First-principles data

Task: estimate the hybrid DFT (HSE06) result for interstitial O near the Si(110)/SiO<sub>2</sub> interface (0.9 Å into the amorphous SiO2 from interface 2, bonded to 2 Si at charge 0) (remark: one site in one model; shallow levels aren't counted; the defect moves or rebonds away from this site).
Answer: defect charge stable across the Si bandgap 0.00 e

Task: estimate the hybrid DFT (HSE06) result for the N_2O≡Si• dangling bond with added Br, near the Si<sub>4</sub>O<sub>5</sub>N<sub>2</sub>/Si(001) interface (1.9 Å into the a-Si<sub>4</sub>O<sub>5</sub>N<sub>2</sub> from interface 1) (remark: one site in one model; shallow levels aren't counted; a lower structure may be missing).
Answer: defect charge stable across the Si bandgap 0.00 e

Q: What does hybrid DFT (HSE06) give for interstitial O near the interface of HfO2 on Si(001) (0.9 Å into the amorphous HfO2 from interface 2, the lower (001) face of Si against HfO2, bonded to 1 Hf + 1 Si at charge 0, bonded to 1 Hf + 1 Si at charge -2) (remark: one site in one model; shallow levels aren't counted; the defect moves or rebonds away from this site)?
A: The defect charge stable across the Si bandgap is 0.00 e.

Task: estimate the hybrid DFT (HSE06) result for interstitial O near the interface of HfO2/SiO2 on Si(110) (4.1 Å into the amorphous HfO2 from interface 3, the second interface of SiO2 with HfO2, bonded to 2 Hf + 1 O at charge 0, bonded to 3 Hf at charge -2) (remark: one site in one model; shallow levels aren't counted; the defect moves or rebonds away from this site; its depth differs with its charge).
Answer: defect charge stable across the Si bandgap -2 e

Q: What does HISS give for an O vacancy near the interface of Hf0.5Zr0.5O2/SiO2 on Si(001) (2.2 Å into the amorphous SiO2 from interface 4, the lower (001) face of Si against SiO2, at a site bonded to 2 Si) (remark: one site in one model; shallow levels aren't counted)?
A: The defect charge stable across the Si bandgap is 0.00 e.